Calculated properties

* rutile TiO2 (P42/mnm, tetragonal), Mn on the Ti site, charge +1, spin 2, about C1 symmetry, nucleus: Ti with 6 O at 1.81 to 2.19 Å, 3.82 Å from the atom with the most spin, mean of 2 alike: HSE06 (remark: a lower, rearranged state exists) net spin on the atom (in its Voronoi cell) -0.014 electrons, net s spin on the atom (in its PAW sphere) -0.001 electrons, net p spin on the atom (in its PAW sphere) -0.002 electrons, net d spin on the atom (in its PAW sphere) -0.012 electrons